Calculations on tetragonal In2BP3 (No. 119) with DFT-HSE06 yield a calculated bandgap energy of 1.07 eV.
With DFT-HSE06, we obtain for the (100) surface of CaGa2Al2 (P4/nmm) (8.6 Å film) a calculated bandgap energy of 0.00 eV.
Calculations on the (001) surface of Mg2Au2Ag3 (C2/m) (12.9 Å film) with DFT-PBEsol yield a calculated bandgap energy of 0.00 eV.
Calculations on a (100) surface slab of Ir4Al (approx. thickness: 9 Å, orientation: {310} (parent cubic basis)) with HSE12s yield a calculated bandgap energy of 0.00 eV.